First-principles data

Y4As3Se in Pm-3m, cubic, spin-orbit: if heavy by r²SCAN → phonon-limited resistivity at 300 K along the most conductive direction (r2SCAN, with any spin-orbit correction) 19.09 μΩ cm, ratio of worst-direction to best-direction resistivity in r2SCAN, after any SOC correction 1.00, Ziman resistivity ρe-ph at T = 77 K 2.61 μΩ cm, r2SCAN phonon-limited temperature coefficient of resistivity α at 300 K with any correction for spin-orbit coupling 0.367 % per K, electron Drude lifetime τD at T = 300 K from r2SCAN, with spin–orbit correction if any 18.6 fs, plasma frequency (r2SCAN, with any SOC correction) 3.71 eV
zirconium aluminum nitride Zr3AlN in Cmcm, orthorhombic by r²SCAN → phonon-limited resistivity at 300 K along the most conductive direction (r2SCAN, with any spin-orbit correction) 15.87 μΩ cm
zirconium molybdenum germanide Zr4MoGe3 in P-31m, trigonal, spin-orbit: if heavy by r²SCAN → phonon-limited resistivity at 300 K along the most conductive direction (r2SCAN, with any spin-orbit correction) 70.59 μΩ cm, ratio of worst-direction to best-direction resistivity in r2SCAN, after any SOC correction 1.96, phonon-limited resistivity at 77 K from the Ziman formula (r2SCAN, including any spin-orbit correction) 15.79 μΩ cm, r2SCAN phonon-limited temperature coefficient of resistivity α at 300 K with any correction for spin-orbit coupling 0.364 % per K, electron Drude lifetime τD at T = 300 K from r2SCAN, with spin–orbit correction if any 10.5 fs, plasma frequency (r2SCAN, with any SOC correction) 2.11 eV
Y6C2O2N in C2/m, monoclinic by r²SCAN → phonon-limited resistivity at 300 K along the most conductive direction (r2SCAN, with any spin-orbit correction) 30.64 μΩ cm
Sc2TiB4N in R-3m, spin-orbit: if heavy by r²SCAN → phonon-limited resistivity at 300 K along the most conductive direction (r2SCAN, with any spin-orbit correction) 12.88 μΩ cm, ratio of worst-direction to best-direction resistivity in r2SCAN, after any SOC correction 1.48, phonon-limited resistivity at 77 K from the Ziman formula (r2SCAN, including any spin-orbit correction) 0.32 μΩ cm, phonon-limited (1/ρ)(dρ/dT) at T = 300 K 0.557 % per K, electron Drude lifetime τD at T = 300 K from r2SCAN, with spin–orbit correction if any 23.0 fs, plasma frequency (r2SCAN, with any SOC correction) 3.84 eV
zirconium aluminum silicide Zr2Al5Si in P21/m, monoclinic by r²SCAN → phonon-limited resistivity at 300 K along the most conductive direction (r2SCAN, with any spin-orbit correction) 12.61 μΩ cm
intermetallic Pd3Zn in P4/mmm, tetragonal, spin-orbit: if heavy by r²SCAN → phonon-limited resistivity at 300 K along the most conductive direction (r2SCAN, with any spin-orbit correction) 3.97 μΩ cm, ratio of worst-direction to best-direction resistivity in r2SCAN, after any SOC correction 1.43, phonon-limited resistivity at 77 K from the Ziman formula (r2SCAN, including any spin-orbit correction) 0.79 μΩ cm, r2SCAN phonon-limited temperature coefficient of resistivity α at 300 K with any correction for spin-orbit coupling 0.353 % per K, electron Drude lifetime τD at T = 300 K from r2SCAN, with spin–orbit correction if any 31.4 fs, plasma frequency (r2SCAN, with any SOC correction) 5.94 eV
Ni3In2Se2 in R-3m, spin-orbit: if heavy by r²SCAN → phonon-limited resistivity at 300 K along the most conductive direction (r2SCAN, with any spin-orbit correction) 31.12 μΩ cm, ratio of worst-direction to best-direction resistivity in r2SCAN, after any SOC correction 1.85, phonon-limited resistivity at 77 K from the Ziman formula (r2SCAN, including any spin-orbit correction) 6.58 μΩ cm, r2SCAN phonon-limited temperature coefficient of resistivity α at 300 K with any correction for spin-orbit coupling 0.357 % per K, electron Drude lifetime τD at T = 300 K from r2SCAN, with spin–orbit correction if any 13.2 fs, ħω_p (r²SCAN) 3.18 eV
calcium gallium carbide Ca3Ga4C6 in P6/mmm, hexagonal, spin-orbit: if heavy by r²SCAN → phonon-limited resistivity at 300 K along the most conductive direction (r2SCAN, with any spin-orbit correction) 10.98 μΩ cm, ratio of worst-direction to best-direction resistivity in r2SCAN, after any SOC correction 9.23, phonon-limited resistivity at 77 K from the Ziman formula (r2SCAN, including any spin-orbit correction) 2.38 μΩ cm, r2SCAN phonon-limited temperature coefficient of resistivity α at 300 K with any correction for spin-orbit coupling 0.414 % per K, electron Drude lifetime τD at T = 300 K from r2SCAN, with spin–orbit correction if any 23.5 fs, plasma frequency (r2SCAN, with any SOC correction) 3.65 eV
Ti4ON4 in I4/m, tetragonal, spin-orbit: if heavy by r²SCAN → phonon-limited resistivity at 300 K along the most conductive direction (r2SCAN, with any spin-orbit correction) 16.05 μΩ cm, ratio of worst-direction to best-direction resistivity in r2SCAN, after any SOC correction 3.15, phonon-limited resistivity at 77 K from the Ziman formula (r2SCAN, including any spin-orbit correction) 1.76 μΩ cm, r2SCAN phonon-limited temperature coefficient of resistivity α at 300 K with any correction for spin-orbit coupling 0.473 % per K, electron Drude lifetime τD at T = 300 K from r2SCAN, with spin–orbit correction if any 8.5 fs, plasma frequency (r2SCAN, with any SOC correction) 4.42 eV
zirconium germanide Zr2Ge in I4/mcm, tetragonal, spin-orbit: if heavy by r²SCAN → phonon-limited resistivity at 300 K along the most conductive direction (r2SCAN, with any spin-orbit correction) 12.26 μΩ cm, ratio of worst-direction to best-direction resistivity in r2SCAN, after any SOC correction 2.77, phonon-limited resistivity at 77 K from the Ziman formula (r2SCAN, including any spin-orbit correction) 2.89 μΩ cm, r2SCAN phonon-limited temperature coefficient of resistivity α at 300 K with any correction for spin-orbit coupling 0.368 % per K, electron Drude lifetime τD at T = 300 K from r2SCAN, with spin–orbit correction if any 16.5 fs, plasma frequency (r2SCAN, with any SOC correction) 3.73 eV
Sc7B8O3 in R-3m, rhombohedral, spin-orbit: if heavy by r²SCAN → phonon-limited resistivity at 300 K along the most conductive direction (r2SCAN, with any spin-orbit correction) 25.67 μΩ cm, ratio of worst-direction to best-direction resistivity in r2SCAN, after any SOC correction 1.28, phonon-limited resistivity at 77 K from the Ziman formula (r2SCAN, including any spin-orbit correction) 0.82 μΩ cm, phonon-limited (1/ρ)(dρ/dT) at T = 300 K 0.508 % per K, electron Drude lifetime τD at T = 300 K from r2SCAN, with spin–orbit correction if any 16.3 fs, plasma frequency (r2SCAN, with any SOC correction) 3.29 eV